HSE06 on r2SCAN geometries predicts that an O atom (bonded to 3 Ga at 1.83 to 1.93 Å) in amorphous 1:4:1 indium-gallium-zinc oxide (defect-free, melt-quenched sample 7) (remark: such values missed their lab check; a learned potential made the glass) has a ¹⁷O quadrupole coupling C_Q (eQV_zz/h) of 6.29 MHz. r²SCAN predicts that an O dangling bond (backed by one Si) with added F near the interface of SiO2 on Si0.75Ge0.25(001) strained to Si (5.4 Å deep in a-SiO$_2$, measured from interface 1) (remark: one site in one model; the site was built around H, so may be tight; a lower structure may be missing; the passivant doesn't stay bonded at the defect; the defect moves or rebonds away from this site; not checked against measurements) has a dissociation energy for release of a free F atom, defect charge q = -1 in both initial and final states of 2.61 eV, an E$_b$ vs. free F atom (E$_F$ = E$_V$ of Si$_{0.75}$Ge$_{0.25}$, positive when bound) of 2.61 eV, a F binding energy E$_b$ (free-atom reference, positive if bound, E$_F$ at Si$_{0.75}$Ge$_{0.25}$ midgap) of 2.61 eV and an energy gain on capture of a neutral F atom from vacuum (Fermi level at the Si$_{0.75}$Ge$_{0.25}$ conduction-band minimum, positive if exothermic) of 2.61 eV. r2SCAN+rVV10 predicts that the reaction Si-H* + CoCp(CO)2 → Si-Co(CO)2* + CpH (ligand exchange on a hydrogen-ended surface) on Si(100)-(2×1), with one H on each dimer atom (1.18 nm² cell) has a Co-Si bond length of the newly formed bond in the product of 2.25 Å. r2SCAN+rVV10 predicts that the reaction AsH3(g) → AsH2* + H* (dissociative adsorption; AsH2 goes to the Al atom and H to the N atom) at two top atoms that face each other across a trough (bare Al and bare N) on clean AlN(10-10) (1.23 nm² cell) (remark: charges from the smooth valence density) has a Σq_Bader over the gas-derived atoms at the TS of -0.07 e and a combined Bader charge of the gas-phase-derived atoms in the adsorbed product state of -0.26 e. r2SCAN ΔSCF on r2SCAN+rVV10 geometries gives a Si atom (bonded to 4 F, and to O of the surface) of intact adsorbed SiF4 on bare m-ZrO$_2$($\bar{1}$11) surface (surface coverage 0.75 nm⁻²) (remark: not checked against measurements; at best metastable, as a reacted form is lower) a shift in Si 2p3/2 core ionisation energy relative to silicon attached to 4 F in SiF$_4$ gas of -3.19 eV, an initial-state Si 2p3/2 chemical shift referenced to Si bonded to 4 F atoms in the free SiF$_4$ molecule of -1.09 eV and a screening contribution to the Si 2p3/2 binding energy shift with respect to Si bound to 4 F atoms in gaseous SiF$_4$ of -2.10 eV. HSE06 gives a nearest-neighbor C$_\text{O}$–Sn$_\text{In}$ pair in bixbyite In$_2$O$_3$ (Ia$\bar{3}$, #206) (charge 0, spin 1/2, on the In site with 6 O at a mean 2.18 Å, about C1 symmetry, nucleus: O with 4 In at 2.16 to 2.21 Å, 2.91 Å from the atom with the most spin) an integrated p spin density inside the atomic PAW sphere of 0.034 electrons. LAK on r2SCAN geometries gives a Ga atom (neighbours O at 1.85, 1.90, 2.04, 2.30 and 2.32 Å; H at 1.62 Å; nearest metal In at 2.96 Å; 1.62 Å from the defect) at interstitial H (charge -1; as H on metal; nearest metals Ga at 1.6 Å, In at 2.1 Å, Ga at 2.8 Å, Ga at 2.8 Å and Ga at 2.8 Å) in amorphous In-Ga oxide (In:Ga = 1:2) (remark: such values missed their lab check; a learned potential made the glass; usually not the lowest form at this charge) a gallium-71 quadrupolar coupling C_Q of -32.5 MHz and an asymmetry parameter η of the electric field gradient tensor of 0.66. r2SCAN+rVV10 gives (0001)-oriented wurtzite Al$_{0.67}$Sc$_{0.33}$N between shorted (111)-oriented platinum electrodes (8 cation planes thick, ordered alloy with zigzag chains of the rarer cation, fcc Pt strained to fit the film, single domain, with 1/3 F added for each outermost cation at its top interface, polarized toward the top interface, at the interface that the polarization points toward) (remark: not checked against measurements; the film reconstructed here) an interfacial Sc–Pt contact density (Sc in the film, Pt in the electrode) of 14.5 per nm², a min. contact length (film Sc to electrode Pt) of 2.68 Å and a mean interfacial bond length between film Sc and electrode Pt of 3.03 Å.